Computed values

We ran r2SCAN-L on MnFe5Ga2 (I4/mmm) and found that its electronic DOS in a window of about ±0.2 eV centered on the Fermi energy is 0.678 states/eV per atom, its degree of spin polarisation around E_F is 14.19 % and its largest single-site spin moment (m_max) is 2.512 μB.
When U2Ni2In (P4/mbm) ((001)-plane biaxial strain: +0.8%) is calculated with DFT-LDA, the electronic DOS in a window of about ±0.2 eV centered on the Fermi energy is 2.360 states/eV per atom, the degree of spin polarisation around E_F is 69.08 % and the largest single-site spin moment (m_max) is 0.895 μB.
We ran GGA-PBEsol on ZrIr3Ga2 (P4/mmm) (external pressure of 5 GPa) and found that its electronic DOS in a window of about ±0.2 eV centered on the Fermi energy is 0.367 states/eV per atom, its G_H is 97.76 GPa, its E_VRH is 260.7 GPa, its C13 is 205.9 GPa, its C33 is 397.4 GPa and its C44 is 104.2 GPa.
We ran mBEEF on Nb3Mo2Cu2 (R3m) (external pressure of 4.5 GPa) (remark: doubtful: the average over energy may be far from the value at the Fermi level itself, and can even change the other way) and found that its electronic DOS in a window of about ±0.2 eV centered on the Fermi energy is 1.028 states/eV per atom.
We ran r2SCAN-L on Zr3AlN (Cmcm) (+1% uniaxial strain along [010]) and found that its electronic DOS in a window of about ±0.2 eV centered on the Fermi energy is 0.579 states/eV per atom.
When Ni4Au2Ag3 (C2/m) is calculated with HSE, the electronic DOS in a window of about ±0.2 eV centered on the Fermi energy is 0.265 states/eV per atom, the degree of spin polarisation around E_F is -10.12 % and the largest single-site spin moment (m_max) is 1.031 μB.
When KRuF2Cl2 (P4/mmm) is calculated with GGA-PBEsol, the electronic DOS in a window of about ±0.2 eV centered on the Fermi energy is 0.541 states/eV per atom, the degree of spin polarisation around E_F is -66.61 % and the largest single-site spin moment (m_max) is 0.656 μB.
When MnPtAl (P63/mmc) is calculated with HSE, the electronic DOS in a window of about ±0.2 eV centered on the Fermi energy is 0.247 states/eV per atom, the degree of spin polarisation around E_F is -2.26 % and the largest single-site spin moment (m_max) is 4.137 μB.
When CuPtAgAl (F-43m) is calculated with DFT-LDA, the electronic DOS in a window of about ±0.2 eV centered on the Fermi energy is 0.312 states/eV per atom and the average Fermi velocity is 10.85 10⁵ m/s.
We ran DFT-LDA on HfTaC2 (R-3m) (-3% biaxial strain in the (10-10) plane) and found that its electronic DOS in a window of about ±0.2 eV centered on the Fermi energy is 0.268 states/eV per atom and its average Fermi velocity is 7.362 10⁵ m/s.
We ran GGA-PBEsol on PdNiGe2 (P21/m) (external pressure of 3 GPa) and found that its electronic DOS in a window of about ±0.2 eV centered on the Fermi energy is 0.322 states/eV per atom.
We ran GGA-PBEsol on γ-Nb4N3 (+2.25% [001]/[100] shear strain) and found that its electronic DOS in a window of about ±0.2 eV centered on the Fermi energy is 0.402 states/eV per atom, its elastic strain energy is 1.791 meV per atom and its tangential stress is 2.231 GPa.
We ran BEEF-vdW on AuSnBi (F-43m) and found that its electronic DOS in a window of about ±0.2 eV centered on the Fermi energy is 0.447 states/eV per atom, its average Fermi velocity is 6.965 10⁵ m/s and its relative total energy (I4mm phase taken as zero) is -27.04 meV per atom.
When TaTiCo4Al2 (P4/mmm) is calculated with PBEsol+SOC, the electronic DOS in a window of about ±0.2 eV centered on the Fermi energy is 0.572 states/eV per atom, the largest single-site spin moment (m_max) is 0.762 μB and the highest atom-resolved orbital moment m_L in absolute value is 0.029 μB.
When Co4PtAl5 (P4/mmm) ((001)-plane biaxial strain: +0.8%) is calculated with GGA-PBEsol, the electronic DOS in a window of about ±0.2 eV centered on the Fermi energy is 0.411 states/eV per atom, the elastic strain energy is 1.272 meV per atom and the ⟨σ_∥⟩ (tension positive) is 2.124 GPa.
We ran GGA-PBEsol on SnGe3S4 (Pmmm) (at 0.5 GPa) and found that its electronic DOS in a window of about ±0.2 eV centered on the Fermi energy is 0.040 states/eV per atom.